With r²SCAN, we obtain for SrPdZn₂Si in Imm2, no. 44 an intensity reflection coefficient at 450 nm of 56 %, an intensity reflection coefficient at 550 nm of 60 %, an intensity reflection coefficient at 633 nm of 59 % and an intensity reflection coefficient at 650 nm of 59 %.